Within DFT-r2SCAN, the (10-10) facet of Ga3ZnTi5 (P63/mcm, hexagonal) is found to have a r²SCAN ΔE_ads(H) of -1.26 eV, a r²SCAN ΔE_ads(S) of -3.41 eV and a r²SCAN adsorption energy difference ΔE_H* − ΔE_S* of 2.15 eV. Within r2SCAN+rVV10, elpasolite Cs2LiLaCl6 (Fm-3m) is found to have a Debye-averaged speed of sound of 2.11 km s⁻¹, a maximum sound velocity over all directions of 3.44 km s⁻¹, a minimum sound velocity over all directions of 1.89 km s⁻¹, a characteristic acoustic impedance of the polycrystalline material of 11.9 MRayl and an amorphous limit of the lattice thermal conductivity at 300 K from the Cahill model of 0.40 W/m·K. Within DFT-r2SCAN, Heusler GaFeCo2 is found to have a volumetric mass density of 8.88 g/cm^3, an E_hull (compound itself excluded from the hull) of -14 meV/atom, an E_coh per atom of 4.48 eV atom⁻¹ and a density of states at the Fermi level of 0.34 per eV per atom. Ni3Sn-type lanthanum trialuminide (P63/mmc, hexagonal) was studied in DFT-r2SCAN, where its mean formation energy of a set of vacancies equals 2.02 eV. CdGe15Si16S48 (P1, triclinic) was studied in r2SCAN+D4, where its mean atomic volume equals 23.3 Å^3/atom. CuGdSrSe3 (Pnma, orthorhombic) was studied in r2SCAN+rVV10, where its E_form equals -1.79 eV atom⁻¹. An interstitial Br atom in As2Te2Se (R-3m, rhombohedral) was studied in r2SCAN+rVV10, against HSE06's band edges (remark: relaxed again to a volume 8% larger than its try's), where its donor transition level below the conduction band minimum equals 0.14 eV, its acceptor energy level EA measured from the top of the valence band equals 0.68 eV and its deepest defect energy level (above the VBM or below the CBM, whichever is closer) equals 0.14 eV. Zn2Mo3N (P4132, cubic) was studied in r2SCAN+rVV10, where its mean atomic volume equals 12.9 Å^3/atom.